DFT results

CoGaHfRu (F$\bar{4}$3m) / MACE-MPA-0 (machine-learned potential) / longitudinal speed of sound in a polycrystal 5.103 km/s / transverse speed of sound in a polycrystal 2.672 km/s / elastic Debye temperature 364.1 K
Ba2CaSr3F6 (C2/m) / PBEsol / longitudinal speed of sound in a polycrystal 4.032 km/s / transverse speed of sound in a polycrystal 2.088 km/s / elastic Debye temperature 236.9 K
AuSbSn (F$\bar{4}$3m) / PET-OMat-S (machine-learned potential) / longitudinal speed of sound in a polycrystal 2.963 km/s / transverse speed of sound in a polycrystal 0.962 km/s / elastic Debye temperature 109.0 K
BrCl$_2$Cu$_2$HgI (P1) / PBEsol / longitudinal speed of sound in a polycrystal 2.385 km/s / transverse speed of sound in a polycrystal 1.201 km/s / elastic Debye temperature 134.4 K